## Al$_3$AsP$_2$ (P3m1, trigonal), P-site Sn (site 1 of 2), 1/18 substitution
r2SCAN results
lattice constant a: 3.946 Å
lattice constant c: 9.594 Å
mean distance from the doped site to its 4 nearest neighbours: 2.591 Å
change in volume per atom: 1.464 %

## Al2BAs3 (P3m1), Te substituting for As (next to 1 B), 1 in 12
LDA results
computed widest gap near the Fermi level: 0.452 eV
computed gap between filled and empty levels: 0.000 eV

## GeSiO4 (Cc), neutral Ge vacancy (site 1 of 2), 24-atom cell
PBE results
mean outward shift of the defect site's first shell of neighbours: -0.266 Å
largest shift of a host atom: 0.576 Å

## cubic diamond (C), (110) surface, 18.9 Å slab, dangling bonds saturated with H
HSE06@PBE results
ionization potential: 3.47 eV

## NaLiAsPN4 (I-4), (100) surface, 4.9 Å film
revPBE results
electron affinity: 1.61 eV

## YAlSi (Cmcm)
PBEsol results
density of states within about 0.4 eV of the Fermi level: 0.302 states/eV per atom

## CoNiGeSi (100) surface (P2$_1$, monoclinic), 9.0 Å thick film
PBEsol results
density of states within about 0.2 eV of the Fermi level: 0.537 states/eV per atom

## rock-salt LuS (001) surface (Fm$\bar{3}$m, cubic), 21.2 Å thick film
PBEsol results
mean distance to the nearest neighbour: 2.612 Å
distance between the film's outermost nuclei: 18.96 Å
shortest distance between two atoms: 2.520 Å